[r2SCAN+SOC] D022 Al₃Ta (space group I4/mmm), substitutional gold on the aluminum site (site 1 of 2), 1 in 27: density of states within about 0.4 eV of the Fermi level = 0.229 states/eV per atom
[PET-MAD-S 1.6 (machine-learned potential)] Hf₃N₆Sc₂Y (space group C2/m): lowest optical phonon at the zone centre (negative if imaginary) = 134.7 cm⁻¹
[DFT (PBEsol)] FSeZn (space group C2), (100) surface, 17.0 Å film: electron affinity = 4.83 eV
[hybrid DFT (HSE06)] Ruddlesden–Popper O₇Sr₃V₂ (space group I4/mmm), substitutional arsenic on the oxygen site (site 2 of 3), 1 in 28 (remark: doubtful: the cell isn't fully relaxed): density of states within about 0.4 eV of the Fermi level = 0.000 states/eV per atom, net spin moment of the cell = 7 μB, largest spin moment on one atom = 0.836 μB
[DFT (r2SCAN)] Mo₄TaTi₂W₂ (space group C2/m), (100) surface, 6.4 Å film: work function = 4.22 eV
[DFT (PBEsol)] C₂NiPu (space group Amm2), (010) surface, 9.0 Å film: surface energy = 2.31 J/m²
[hybrid DFT (HSE06)] NbRhPt3, (001) film, about 8 Å thick ({110} on the underlying tetragonal axes), with Ta for the outermost Nb: density of states within about 0.2 eV of the Fermi level = 0.504 states/eV per atom
[BEEF-vdW] Fe₂NiPt (space group I4/mmm) (remark: doubtful: it includes the strain energy of another functional's geometry): formation energy = -0.16 eV per atom
[HISS] Ni₂P₃V₄ (space group Amm2): calculated band gap = 0.00 eV
[HISS] Ba₂F₆Ni, thin film exposing the (0001) face, about 9 Å thick (on the ordered crystal's own axes), with Pb for the outermost Ba: net magnetic moment = 0.22 μB per atom
[DFT (LDA)] Al₂InP₂Sb (space group P3m1), (112̄0) surface, 6.1 Å film (remark: doubtful: it includes the strain energy of another functional's geometry): surface energy = 0.69 J/m²
[optPBE-vdW] AgPd₁₂Sn₃ (space group P4/mmm), substitutional cadmium on the tin site (site 1 of 2), 1 in 6: density of states within about 0.4 eV of the Fermi level = 0.758 states/eV per atom
[DFT (PBEsol)] Ca3Ga2O6 (space group I4/mmm), (101) surface, 7.4 Å film: electron affinity = 3.47 eV
[hybrid DFT (HSE06)] HgMg₂Te₄Zn (space group P4̄m2), substitutional gallium on the zinc site, 1 in 4 (remark: doubtful): calculated widest gap near the Fermi level = 1.097 eV, net spin moment of the cell = 0.500 μB, largest spin moment on one atom = 0.136 μB
[HSE12s] Ge₄SiSn (space group Cm), (010) surface, 8.2 Å film, hydrogen-capped: calculated band gap = 1.75 eV
[vdW-DF-C09] Co₃Ir₂Rh (space group P3m1): density of states within about 0.2 eV of the Fermi level = 1.205 states/eV per atom, spin polarisation near the Fermi level = -27.03 %, largest spin moment on one atom = 1.657 μB
[r2SCAN+SOC] As₂CaCu₄ (space group R3̄m), substitutional zinc on the copper site (next to 4 As and 6 Cu), 1 in 16 (remark: doubtful: it includes the strain energy of another functional's geometry): substitution energy = 0.15 eV
[DFT (r2SCAN)] Ni₂Pb₂Sn₂Zn (space group Cm): density of states within about 0.4 eV of the Fermi level = 0.411 states/eV per atom, energy of mixing from Ni2ZnSn4 and Ni2ZnPb4 in the R-3m structure = 22.48 meV/atom
[PBEsol+DMFT] AlCo₅Ga₄ (space group P4/mmm): largest lasting moment of a d shell in the paramagnet = 0.209 μB, largest instantaneous moment of a d shell = 1.368 μB, mass enhancement of the quasiparticles = 1.467
[DFT (r2SCAN)] Co₄MgZr (space group F4̄3m), substitutional indium on the magnesium site, 1 in 4 (remark: doubtful): net spin moment of the cell = 21.81 μB
[r2SCAN+D3(BJ)-ATM] Cu₃O₆Sr₂Y (space group P4/mmm), (101) surface, 7.1 Å film: work function = 3.37 eV
[DFT (PBEsol)] Ag₂SeTe₂ (space group C2/m), (100) surface, 6.9 Å film: surface energy = 0.52 J/m²
[rSCAN] Al₂As₂In₂PSb (space group Cmm2): hole mass (harmonic mean over directions) = 0.167 m_e, energy of mixing from In2Al2PAs3 and In2Al2PSb3 in the Cmm2 structure = 18.83 meV/atom
[PET-OMat-S+D3(BJ) (machine-learned potential)] Ag₃HfNaS₄ (space group P4̄3m), neutral silver vacancy, 36-atom cell, from the pure elements: formation energy = 0.81 eV
[PET-MAD-S 1.6+D3(BJ) (machine-learned potential)] Cd₃Hg₂Te₅ (space group Cm), substitutional chlorine on the tellurium site (next to 4 Cd), 1 in 15: substitution energy = -0.57 eV
[DFT (r2SCAN)] In2GaSb3 (space group C2/m), Cd substituting for Ga, 1 in 4: density of states within about 0.4 eV of the Fermi level = 0.344 states/eV per atom
[DFT (PBEsol)] AgTe₂Tl₃ (space group P2₁/c): shortest distance between two atoms = 2.799 Å
[hybrid DFT (HSE06)] Cl₄HgIn₂Pb (space group C2/m), (010) surface, 8.7 Å film: calculated band gap = 2.89 eV
[DFT (PBEsol)] Cr₅V₃ (space group P4/mmm), (110) surface, 6.1 Å film: density of states within about 0.2 eV of the Fermi level = 1.283 states/eV per atom
[hybrid DFT (HSE06)] MgSSe₂Zn₂ (space group I4̄m2), neutral sulfur vacancy, 54-atom cell, from the pure elements: formation energy = 4.08 eV
[optB88-vdW] HfPt2S2Se4 (space group P3m1), neutral Se vacancy (site 3 of 4), 36-atom cell, from the pure elements (remark: doubtful: it includes the strain energy of another functional's geometry): formation energy = 1.81 eV
[DFT (r2SCAN)] Ti3Fe (space group Cmcm), neutral Fe interstitial, 24-atom cell: largest shift of a host atom = 0.190 Å